Q: What does HSE06 on r²SCAN+rVV10 geometries give for HfO2 (Pca2₁) doped with Sn at 6.25% of the cation sublattice ((111) film, biaxial strain ε = +2%, one Hf30Sn2O64 quasirandom cell, lowest-lying unconstrained +P to −P path found, 32 f.u.) (remark: not checked against measurements)?
A: The energy barrier to polarisation reversal, ΔE_b is 51.5 meV per formula unit.

Task: estimate the LDA result for polar orthorhombic (Pca21) HfO2 with Y on 6.25% of the cation sites and Ta on 6.25% of the cation sites ((001) film at +2% biaxial strain, one quasi-random Hf28Y2Ta2O64 cell, lowest unconstrained path found for polarization reversal in 32 formula units) (remark: not checked against measurements; the path passes a structure below both polar states; its saddle is one of uniform reversal).
Answer: energy barrier to polarisation reversal, ΔE_b 21.4 meV per formula unit

Task: estimate the r²SCAN+rVV10 result for polar o-ZrO2 co-doped with cation-site V (6.25%) and anion-site N (3.12%) (zero external stress, single Zr30V2O62N2 SQS cell, concerted ferroelectric switching by O migration across the cation layers via Pbcm) (remark: not checked against measurements).
Answer: energy barrier to polarisation reversal, ΔE_b 121.0 meV per formula unit, energy of the switched state referenced to the as-built state, dopants staying on the same sites 0.2 meV per formula unit and P_s along c (ΔP/2) 71.8 μC/cm2

Task: estimate the GGA-PBEsol result for polar o-phase Hf0.5Zr0.5O2 (Pca21, No. 29) with anion-site fractions of 1.56% N and 1.56% F (zero pressure, single Hf16Zr16O62NF SQS realization, lowest switching path found with all atoms free to move independently, 32 f.u.) (remark: not checked against measurements).
Answer: energy barrier to polarisation reversal, ΔE_b 54.8 meV per formula unit